Task: estimate the r2SCAN+rVV10 result for TiPO$_{3}$F$_{3}$ [P-1] (spin polarisation off).
Answer: shear modulus 28.3 GPa and E-modulus 66.7 GPa